First-principles data

* Al–I scission step Al(C5H7O2)I* → Al(C5H7O2)* + I* (C5H7O2 = acetylacetonate) on Al/Sc-terminated Al3Sc(111), acac: acetylacetonate: rev-vdW-DF2 Al-I distance in the transition state (breaking bond) 3.14 Å, magnitude of the transition state's imaginary frequency (rigid slab) 19 cm-1, net Bader charge on the adsorbate in the transition state -0.73 e, zero-point correction to the forward barrier 0.02 eV
* cubic GaAs, Sb on the Ga site (Sb_Ga), charge 0: r²SCAN Bader charge of As (mean over 4 atoms 2.7 Å from the defect's centre) -0.66 e, Bader charge of Ga (mean over 3 atoms 3.9 Å from the defect's centre) 0.66 e, Bader charge of Ga (mean over 6 atoms 4.1 Å from the defect's centre) 0.67 e, Bader charge of Ga (mean over 3 atoms 4.2 Å from the defect's centre) 0.67 e
* In-Ga-Zn oxide (amorphous, 1:1:2 metal atomic ratio), O atom (bonded to 3 Zn; to 4 Zn without the defect; 2.59 Å from the defect) at an O vacancy holding one H (charge +1; as H on metal; the missing O was bonded to 1 In, 1 Ga and 2 Zn; nearest metals Zn at 1.9 Å, Ga at 1.9 Å, In at 2.2 Å, Zn at 2.4 Å and In at 3.4 Å): HSE06 on r2SCAN geometries (remark: such values missed their lab check; a learned potential made the glass) quadrupole coupling C_Q of ¹⁷O 2.95 MHz
* a-InGaZnO4 model prepared by cooling at 270 K/ps, nearest metal to an H on metal at an O vacancy holding one H (charge -1; with two electrons trapped on metals): HSE06 ΔSCF on r2SCAN geometries (remark: not checked against measurements; a learned potential made the glass; without the cell's charged background, about 0.2 eV higher per unit of positive charge; most sites may ionize in a larger cell; most sites include a lasting rearrangement of the glass; most sites are probably less stable than at charge +1) core-level Zn 2p binding-energy shift (relative to its element's mean in the defect-free film, mean over 7 sites where that is Zn) 0.24 eV, core-level Zn 2p binding-energy shift (relative to its element's mean in the defect-free film, lowest of 7 sites where that is Zn) -0.03 eV, core-level Zn 2p binding-energy shift (relative to its element's mean in the defect-free film, highest of 7 sites where that is Zn) 0.68 eV